CaLaZnCu (P3m1); DFT-PBEsol; product of resistivity and electron mean free path along the c direction: 21.99 10⁻¹⁶ Ω m²; Poisson's ratio (Voigt–Reuss–Hill average): 0.302; longitudinal sound velocity vl (polycrystalline): 3.945 km/s; vt (polycrystal): 2.100 km/s; Debye temperature from elastic wave velocities: 237.9 K
LaPt2Cd2 (I4/mmm); DFT-PBEsol; product of resistivity and electron mean free path along the c direction: 12.78 10⁻¹⁶ Ω m²
Au2In3 (P-3m1); DFT (r2SCAN); product of resistivity and electron mean free path along the c direction: 11.63 10⁻¹⁶ Ω m²
ScHfCuZn (P4mm); DFT (r2SCAN); product of resistivity and electron mean free path along the c direction: 11.11 10⁻¹⁶ Ω m²
hcp Sc (P63/mmc); MS-B86bl; product of resistivity and electron mean free path along the c direction: 5.257 10⁻¹⁶ Ω m²
Ru2CuAl3 (P3m1); DFT-PBEsol (remark: doubtful); product of resistivity and electron mean free path along the c direction: 84.88 10⁻¹⁶ Ω m²
ZrVSi (P4/nmm), same cell size and shape as NbVSi; DFT-PBEsol; product of resistivity and electron mean free path along the c direction: 20.64 10⁻¹⁶ Ω m²
RuNiAgAl2 (I4mm), biaxial ε∥ = +1.5%, (001) plane; DFT-PBEsol; product of resistivity and electron mean free path along the c direction: 15.71 10⁻¹⁶ Ω m²; E(ε) − E(0): 4.467 meV per atom; mean in-plane normal stress in the tension-positive convention: 3.495 GPa
NiGaAs (P4/nmm); DFT (r2SCAN); product of resistivity and electron mean free path along the c direction: 13.26 10⁻¹⁶ Ω m²
CuAuSn (R-3m), on the lattice of CuInSn; DFT-PBEsol; product of resistivity and electron mean free path along the c direction: 14.38 10⁻¹⁶ Ω m²
AlNiCu4 (P4/mmm); DFT (r2SCAN); product of resistivity and electron mean free path along the c direction: 8.236 10⁻¹⁶ Ω m²
LaPt3Cu2 (P6/mmm), same cell size and shape as LaNi3Cu2; DFT-PBEsol; product of resistivity and electron mean free path along the c direction: 7.603 10⁻¹⁶ Ω m²
Sc4HfCd (P4/mmm); DFT (r2SCAN); product of resistivity and electron mean free path along the c direction: 32.01 10⁻¹⁶ Ω m²
PdNiGe (P4/nmm), +1% [001] uniaxial strain, lateral dimensions fixed; DFT-PBEsol; product of resistivity and electron mean free path along the c direction: 32.56 10⁻¹⁶ Ω m²; E(ε) − E(0): 1.299 meV per atom; uniaxial tensile stress (negative in compression): 3.041 GPa
ZnAl (R-3m); DFT (r2SCAN); product of resistivity and electron mean free path along the c direction: 6.298 10⁻¹⁶ Ω m²
Cd5Zn (P-6m2), same cell size and shape as Mg5Zn; DFT-PBEsol; product of resistivity and electron mean free path along the c direction: 7.755 10⁻¹⁶ Ω m²
LaCuSi (I-4m2); DFT-PBEsol (remark: doubtful); product of resistivity and electron mean free path along the c direction: 25.73 10⁻¹⁶ Ω m²
In2GaAs2Sb (P-3m1); DFT (r2SCAN); product of resistivity and electron mean free path along the c direction: 14.94 10⁻¹⁶ Ω m²
LaGa2Al2 (I4/mmm); DFT-PBEsol; product of resistivity and electron mean free path along the c direction: 10.17 10⁻¹⁶ Ω m²
CaPtAl3 (I4mm); DFT (r2SCAN); product of resistivity and electron mean free path along the c direction: 12.71 10⁻¹⁶ Ω m²
Ta2VMo3 (P4/mmm), on the lattice of Ta2NbMo3; DFT-PBEsol; product of resistivity and electron mean free path along the c direction: 7.783 10⁻¹⁶ Ω m²
Y3PSe2 (P-3m1), on the lattice of Y3PS2; DFT-PBEsol; product of resistivity and electron mean free path along the c direction: 12.64 10⁻¹⁶ Ω m²
SrAgLaIn (P4mm), same cell size and shape as SrMgLaIn; DFT-PBEsol; product of resistivity and electron mean free path along the c direction: 39.45 10⁻¹⁶ Ω m²
Ag3AuSn2 (P-3m1), on the lattice of Pd3AuSn2; DFT-PBEsol; product of resistivity and electron mean free path along the c direction: 9.483 10⁻¹⁶ Ω m²
HfZrAl (P63/mmc); DFT (r2SCAN); product of resistivity and electron mean free path along the c direction: 8.729 10⁻¹⁶ Ω m²
BaLaAu2Sn2 (P-3m1); DFT (r2SCAN); product of resistivity and electron mean free path along the c direction: 23.60 10⁻¹⁶ Ω m²
NiAgTe (P4/nmm), on the lattice of NiCuTe; DFT (r2SCAN); product of resistivity and electron mean free path along the c direction: 16.86 10⁻¹⁶ Ω m²
LaCo2GeSi (I4mm); DFT (r2SCAN); product of resistivity and electron mean free path along the c direction: 9.264 10⁻¹⁶ Ω m²
Sc3Zn2Sn (P4/mmm); DFT (r2SCAN); product of resistivity and electron mean free path along the c direction: 37.98 10⁻¹⁶ Ω m²
SrLaCu2Sb2 (P-3m1); DFT (r2SCAN); product of resistivity and electron mean free path along the c direction: 158.7 10⁻¹⁶ Ω m²
CuPdNi2Ge2 (P4mm); DFT (r2SCAN); product of resistivity and electron mean free path along the c direction: 17.54 10⁻¹⁶ Ω m²
LaPt3Al2 (P6/mmm); DFT (r2SCAN); product of resistivity and electron mean free path along the c direction: 6.657 10⁻¹⁶ Ω m²